DFT results

formula  space group  system  measured  functional  remark  result
Ni4CoSi10  I4/m  +1% (001) biaxial strain  -  PBEsol  -  mean atomic volume 13 Å3/atom
AlGaP2  R3m  using the InAlP2 cell parameters  -  PBE  -  mean nearest-neighbour (NN) spacing 2.478 angstrom; ⟨d_NN⟩ (Ga site, 4-fold coordination) 2.487 angstrom
grattarolaite (Fe3PO7)  R3m  -2.25% biaxial strain in the (0001) plane  -  HSEsol  not the ground state  net magnetization 1.4 μB per atom
Bi3As5  R3m  -  -  MACE-MPA-0 (machine-learned potential)  doubtful: it relaxed to a cell whose proportions differ from the given one's by over 8%; without LO-TO splitting  highest phonon wavenumber at q = 0 (without LO–TO splitting) 187 1/cm
chalcopyrite GaCuTe2  I-42d  uniaxial [001] strain of +1.5%  unstrained GaCuTe2 (chalcopyrite, I-42d): a = 6 Å (300 K), density 5.99 g/cm³  PBE  -  a-axis lattice constant 6.062 angstrom; length of lattice vector c 12.35 angstrom; density ρ 5.688 g/cc; mean nearest-neighbour (NN) spacing 2.619 angstrom; shortest bond length from Cu to its first coordination sphere 2.595 angstrom; longest Cu–neighbour distance in the first coordination sphere 2.595 angstrom
ZrHfO4  P-4m2  +0.75% (001) biaxial strain  -  PBEsol  -  mean atomic volume 11 Å3/atom
Co5Fe  P2/m  -  -  EAM (force field)  -  mean atomic volume 11 Å3/atom
ZrSnSe4  P2/m  +1.5% biaxial strain in the (100) plane  -  LDA  doubtful: the k-mesh, or the interpolation on it, may be too coarse  near-Fermi-level density of states (DOS, window half-width ≈ 0.2 eV) 0.256 states/eV per atom